DFT results

crystal & space group & method & remark & result \\
\hline
Sr$_4$Nb$_3$O$_{10}$(PO$_4$) & P1 & DFT-r2SCAN & - & field gradient Vzz (P) 3.19 ×10²¹ V/m²; field gradient's asymmetry (P) 0.61 \\
Ba2RhPtIn4 & Amm2 & DFT-r2SCAN & metallic, and in good metals electrons carry most of the heat & bulk over shear modulus 1.95; longitudinal sound speed 3.18 km/s; transverse sound speed 1.75 km/s; mean sound speed 1.95 km/s; Debye temperature 195 K; minimum lattice thermal conductivity 0.42 W/(m K) \\
ScMgGa & P6$_3$/mmc & DFT-r2SCAN & - & states at the Fermi level per eV per atom of its element (Sc 3d) 1.19; states at the Fermi level per eV per atom of its element (Ga 4s) 0.006; states at the Fermi level per eV per atom of its element (Ga 4p) 0.45 \\
LiMn2F7 & C2/c & r²SCAN+U & - & net moment 0.8 μB/atom \\
Ag$_2$HgGeSe$_2$S$_2$ & Fmm2 & r²SCAN+rVV10 & - & mean Bader basin volume (Ag) 22.5 Å³; mean Bader basin volume (Hg) 25.9 Å³; mean Bader basin volume (Ge) 14.7 Å³; mean Bader basin volume (Se) 29.2 Å³; mean Bader basin volume (S) 25.6 Å³ \\
Cs$_2$SrI$_2$Cl$_2$ & I4/mmm & r²SCAN+rVV10 & - & hole mass (in the ab plane) 2.4 m_e; hole mass (along c) 6.5 m_e \\
YFeRh$_4$Ga$_2$ & P4/mmm & DFT-r2SCAN & - & states at the Fermi level per eV per atom of its element (Y 4d) 0.19; states at the Fermi level per eV per atom of its element (Fe 3d) 0.58; states at the Fermi level per eV per atom of its element (Rh 4d) 0.41; states at the Fermi level per eV per atom of its element (Ga 4s) 0.010; states at the Fermi level per eV per atom of its element (Ga 4p) 0.16 \\
Sr$_6$Si$_2$NF & Fm$\bar{3}$m & r²SCAN+rVV10 shifted to the HSE06 gap & - & direct absorption at 589 nm 28 per μm; efficiency of an ideal solar cell 0.5 μm thick by direct absorption 8.9 % \\
SrIrCl$_6$ & C2/c & r²SCAN+rVV10 & - & nearest neighbours (Ir–Cl) 2.30 Å; nearest neighbours (Sr–Cl) 2.99 Å \\
Ag$_2$AuAl & P4/nmm & DFT-r2SCAN & - & elastic constant (C11) 159 GPa; elastic constant (C12) 80.2 GPa; elastic constant (C13) 109 GPa; elastic constant (C33) 114 GPa; elastic constant (C44) 53.3 GPa; elastic constant (C66) 22.1 GPa \\
KCrP$_2$S$_7$ & C2 & DFT-r2SCAN & - & band centre from the valence band top (filled shells, S 3p) -2.51 eV \\
Y$_5$Pd$_2$As & I4/mcm & DFT-r2SCAN & - & bulk modulus 72 GPa \\
CaBiO$_2$F & P2$_1$/m & DFT-HSE06 & - & calculated band gap 3.5 eV \\
silver subfluoride (Ag$_2$F) & P$\bar{3}$m1 & DFT-r2SCAN & - & elastic constant (C11) 114 GPa; elastic constant (C12) 67.1 GPa; elastic constant (C13) 85.1 GPa; elastic constant (C33) 215 GPa; elastic constant (C44) 17.2 GPa; elastic constant (C14) -8.4 GPa \\
Ba$_2$MgIn$_2$As$_4$ & C2/m & r²SCAN+rVV10 & - & elastic constant (C11) 67.9 GPa; elastic constant (C12) 22.7 GPa; elastic constant (C13) 26.8 GPa; elastic constant (C22) 110 GPa; elastic constant (C23) 26.0 GPa; elastic constant (C33) 91.2 GPa \\
AgGe$_2$SiP$_4$ & Fmm2 & DFT-r2SCAN & - & energy of formation 0.0 eV/atom \\